Computed values

binary-encounter-Bethe (BEB) theory on G0W0 levels//ωB97X-D3(BJ) run on gaseous LaCl, name: lanthanum monochloride (remark: not checked against measurements; a ground state's spin is unsure; spin-contaminated) finished: total electron-impact ionization cross section at 50 eV = 11.8 Å², total electron-impact ionization cross section at 70 eV = 11.4 Å², total electron-impact ionization cross section at 100 eV = 10.3 Å², total electron-impact ionization cross section at 200 eV = 7.48 Å², total electron-impact ionization cross section at 500 eV = 4.11 Å², total electron-impact ionization cross section at 1000 eV = 2.43 Å²
binary-encounter-Bethe (BEB) theory on Hartree-Fock orbitals with an ωB97M-V threshold run on gaseous Cr(CO)4(OH2), name: aquatetracarbonylchromium (remark: not checked against measurements; its ionization threshold is unsure) finished: total electron-impact ionization cross section at 50 eV = 14.5 Å², total electron-impact ionization cross section at 70 eV = 16.4 Å², total electron-impact ionization cross section at 100 eV = 16.9 Å², total electron-impact ionization cross section at 200 eV = 14.7 Å², total electron-impact ionization cross section at 500 eV = 9.36 Å², total electron-impact ionization cross section at 1000 eV = 5.86 Å²
binary-encounter-Bethe (BEB) theory on G0W0 levels//ωB97X-D3(BJ) run on gaseous LuI2, name: lutetium diiodide (remark: not checked against measurements) finished: total electron-impact ionization cross section at 50 eV = 15.9 Å², total electron-impact ionization cross section at 70 eV = 15.7 Å², total electron-impact ionization cross section at 100 eV = 14.5 Å², total electron-impact ionization cross section at 200 eV = 11.0 Å², total electron-impact ionization cross section at 500 eV = 6.58 Å², total electron-impact ionization cross section at 1000 eV = 4.18 Å²
binary-encounter-Bethe (BEB) theory on G0W0 levels//ωB97X-D3(BJ) run on gaseous Co2(CO)8, name: dicobalt octacarbonyl (remark: not checked against measurements) finished: total electron-impact ionization cross section at 50 eV = 26.6 Å², total electron-impact ionization cross section at 70 eV = 30.2 Å², total electron-impact ionization cross section at 100 eV = 31.4 Å², total electron-impact ionization cross section at 200 eV = 28.0 Å², total electron-impact ionization cross section at 500 eV = 18.3 Å², total electron-impact ionization cross section at 1000 eV = 11.6 Å²
binary-encounter-Bethe (BEB) theory on G0W0 levels//ωB97X-D3(BJ) run on gaseous Hf(NH2)2(NMe2), name: diamido(dimethylamido)hafnium (remark: not checked against measurements) finished: total electron-impact ionization cross section at 50 eV = 19.8 Å², total electron-impact ionization cross section at 70 eV = 20.5 Å², total electron-impact ionization cross section at 100 eV = 19.7 Å², total electron-impact ionization cross section at 200 eV = 15.5 Å², total electron-impact ionization cross section at 500 eV = 9.02 Å², total electron-impact ionization cross section at 1000 eV = 5.45 Å²
binary-encounter-Bethe (BEB) theory on G0W0 levels//ωB97X-D3(BJ) run on gaseous Nb(O)H, name: hydridooxoniobium (remark: not checked against measurements) finished: total electron-impact ionization cross section at 50 eV = 7.76 Å², total electron-impact ionization cross section at 70 eV = 8.01 Å², total electron-impact ionization cross section at 100 eV = 7.72 Å², total electron-impact ionization cross section at 200 eV = 6.14 Å², total electron-impact ionization cross section at 500 eV = 3.63 Å², total electron-impact ionization cross section at 1000 eV = 2.21 Å²
binary-encounter-Bethe (BEB) theory on G0W0 levels//ωB97X-D3(BJ) run on gaseous Y(OMe)2, name: dimethoxoyttrium (remark: not checked against measurements) finished: total electron-impact ionization cross section at 50 eV = 14.9 Å², total electron-impact ionization cross section at 70 eV = 15.5 Å², total electron-impact ionization cross section at 100 eV = 15.1 Å², total electron-impact ionization cross section at 200 eV = 12.0 Å², total electron-impact ionization cross section at 500 eV = 7.11 Å², total electron-impact ionization cross section at 1000 eV = 4.33 Å²
binary-encounter-Bethe (BEB) theory on G0W0 levels//ωB97X-D3(BJ) run on gaseous InMeBr, name: bromo(methyl)indium (remark: not checked against measurements) finished: total electron-impact ionization cross section at 50 eV = 12.1 Å², total electron-impact ionization cross section at 70 eV = 12.4 Å², total electron-impact ionization cross section at 100 eV = 11.8 Å², total electron-impact ionization cross section at 200 eV = 9.20 Å², total electron-impact ionization cross section at 500 eV = 5.42 Å², total electron-impact ionization cross section at 1000 eV = 3.31 Å²
binary-encounter-Bethe (BEB) theory on G0W0 levels//ωB97X-D3(BJ) run on gaseous GaMe2(NH3), name: amminedimethylgallium (remark: not checked against measurements) finished: total electron-impact ionization cross section at 50 eV = 13.7 Å², total electron-impact ionization cross section at 70 eV = 14.2 Å², total electron-impact ionization cross section at 100 eV = 13.6 Å², total electron-impact ionization cross section at 200 eV = 10.8 Å², total electron-impact ionization cross section at 500 eV = 6.53 Å², total electron-impact ionization cross section at 1000 eV = 4.05 Å²
binary-encounter-Bethe (BEB) theory on G0W0 levels//ωB97X-D3(BJ) run on gaseous Ta(NtBu)Cl, name: (tert-butylimido)chlorotantalum (remark: not checked against measurements; spin-contaminated) finished: total electron-impact ionization cross section at 50 eV = 22.4 Å², total electron-impact ionization cross section at 70 eV = 23.2 Å², total electron-impact ionization cross section at 100 eV = 22.2 Å², total electron-impact ionization cross section at 200 eV = 17.3 Å², total electron-impact ionization cross section at 500 eV = 9.99 Å², total electron-impact ionization cross section at 1000 eV = 6.02 Å²
binary-encounter-Bethe (BEB) theory on G0W0 levels//ωB97X-D3(BJ) run on gaseous Rh(SiH3)(CO), name: carbonyl(silyl)rhodium (remark: not checked against measurements) finished: total electron-impact ionization cross section at 50 eV = 14.4 Å², total electron-impact ionization cross section at 70 eV = 14.9 Å², total electron-impact ionization cross section at 100 eV = 14.5 Å², total electron-impact ionization cross section at 200 eV = 11.6 Å², total electron-impact ionization cross section at 500 eV = 6.89 Å², total electron-impact ionization cross section at 1000 eV = 4.19 Å²
binary-encounter-Bethe (BEB) theory on G0W0 levels//ωB97X-D3(BJ) run on gaseous InH(NEtMe), name: (ethylmethylamido)hydridoindium (remark: not checked against measurements) finished: total electron-impact ionization cross section at 50 eV = 16.1 Å², total electron-impact ionization cross section at 70 eV = 16.9 Å², total electron-impact ionization cross section at 100 eV = 16.4 Å², total electron-impact ionization cross section at 200 eV = 13.1 Å², total electron-impact ionization cross section at 500 eV = 7.78 Å², total electron-impact ionization cross section at 1000 eV = 4.76 Å²